Calculated properties

With rev-vdW-DF2, we obtain for MoO2Br2* → MoOBr2* + O* on Mo(110) already carrying 10.7 × 10¹⁴ H adatoms/cm² (supercell area of 1.12 nm²) (remark: the layer rearranges into a higher form than its reference, and a lower one may exist) a r(Mo···O) of the scissile bond in the transition structure of 2.83 angstrom, an imaginary frequency of the transition state (magnitude, rigid slab) of 44 cm⁻¹, a Q_ads^TS (Bader, net) of -1.88 e and a ΔE_ZPE‡ for the forward reaction of -0.02 eV.